DFT results

- gas-phase reaction WOCl4 + NH3 → WOCl3(NH2) + HCl: r²SCAN-D4//PBE0-D3(BJ) (remark: not checked against measurements) reaction enthalpy at 298 K 29.0 kJ/mol